Calculated properties

AlF3 (amorphous), reaction Al* + 3 F* + 2 CO(g) → Al vacancy + AlF3(CO)2(g) at a top Al atom (originally bonded to 5 F), cell area 1.39 nm²
functional: r²SCAN+rVV10
remark: not checked against measurements; one site of one small amorphous model
overall reaction energy per atom removed: 3.22 eV